Calculated properties

r2SCAN+rVV10 gives Mn3ScO5H (P-3m1) a mass density of 4.17 g/cm³ and a cohesive energy of 5.39 eV/atom.
r2SCAN+rVV10 predicts that BaAg4TeSe2 (R-3m) has a mass density of 6.94 g/cm³, a decomposition energy (negative if stable) of 41 meV per atom and a cohesive energy of 3.50 eV/atom.
r²SCAN gives EuOs2Si2 (I4/mmm) a mass density of 11.23 g/cm³, a decomposition energy (negative if stable) of -145 meV per atom, a cohesive energy of 6.19 eV/atom and a DOS at E_F of 0.77 per eV per atom.
r2SCAN+U predicts that LuMgV2O6 (Pc) has a mass density of 6.44 g/cm³ and a decomposition energy (negative if stable) of 57 meV per atom.
r2SCAN+rVV10 predicts that K3Cu3Sb2 (R-3m) has a mass density of 4.19 g/cm³, a decomposition energy (negative if stable) of 84 meV per atom and a cohesive energy of 2.86 eV/atom.
r2SCAN+D4 predicts that SbSBrCl6 (P-1) has a mass density of 2.76 g/cm³ and a decomposition energy (negative if stable) of 64 meV per atom.
GGA-PBE gives TaOs2 (Pnma) a mass density of 19.94 g/cm³, a decomposition energy (negative if stable) of 1 meV per atom, a cohesive energy of 8.50 eV/atom and a DOS at E_F of 0.67 per eV per atom.
r²SCAN predicts that W3CoB (Cmcm) (spin-paired calculation) has a mass density of 15.93 g/cm³, a cohesive energy of 6.84 eV/atom and a DOS at E_F of 0.81 per eV per atom.
r2SCAN+rVV10 gives Hf3TeSe5 (P31m) a mass density of 7.38 g/cm³, a decomposition energy (negative if stable) of 7 meV per atom and a cohesive energy of 5.45 eV/atom.
r2SCAN+U gives Rb2NiPdF6 (R-3m) a mass density of 5.11 g/cm³ and a decomposition energy (negative if stable) of 1 meV per atom.
r2SCAN+rVV10 predicts that RuOClF2 (P42/mnm) has a mass density of 3.84 g/cm³ and a cohesive energy of 3.87 eV/atom.
r2SCAN+D3 gives BiSbTe3 (R3m) a mass density of 6.99 g/cm³ and a decomposition energy (negative if stable) of 2 meV per atom.
GGA-PBE gives NaCuCl2 (I-42d) a mass density of 2.66 g/cm³ and a cohesive energy of 2.96 eV/atom.
r2SCAN+D4 gives OH2SeCl4 (P1) a mass density of 2.36 g/cm³ and a decomposition energy (negative if stable) of 63 meV per atom.
r²SCAN predicts that La3Lu4YO12 (Pm) has a mass density of 8.09 g/cm³, a decomposition energy (negative if stable) of 25 meV per atom and a cohesive energy of 7.15 eV/atom.
r2SCAN+D4 predicts that Hg3CdCl4 (C2/m) has a mass density of 6.51 g/cm³ and a decomposition energy (negative if stable) of 86 meV per atom.
r2SCAN+rVV10 gives LaYS3 (lanthanum yttrium sulfide) (Cmcm) a mass density of 4.43 g/cm³, a decomposition energy (negative if stable) of 5 meV per atom and a cohesive energy of 6.06 eV/atom.
r²SCAN predicts that Li2CoGeO4 (Pmn21) has a mass density of 4.06 g/cm³ and a cohesive energy of 4.78 eV/atom.
r2SCAN+U gives Na5Co3O8 (P1) a mass density of 4.16 g/cm³ and a decomposition energy (negative if stable) of 105 meV per atom.
r2SCAN+U predicts that NaNi2MnO6 (C2) has a mass density of 4.13 g/cm³.
PBE+D3 gives cubic dinitrogen tetroxide (nitrogen dioxide) a mass density of 1.76 g/cm³. In experiments on it, the density is 1.979 g/cm³ (solid, 78 K).
GGA-PBE predicts that CsRh2P2 (I4/mmm) has a mass density of 5.86 g/cm³, a decomposition energy (negative if stable) of -139 meV per atom, a cohesive energy of 4.59 eV/atom and a DOS at E_F of 0.30 per eV per atom.
r²SCAN gives Rb2TlAlH6 (Fm-3m) a mass density of 4.27 g/cm³, a decomposition energy (negative if stable) of 69 meV per atom and a cohesive energy of 2.30 eV/atom.
r²SCAN gives RhPd (P63/mmc) (spin-paired calculation) a mass density of 12.15 g/cm³, a cohesive energy of 4.66 eV/atom and a DOS at E_F of 1.501 per eV per atom.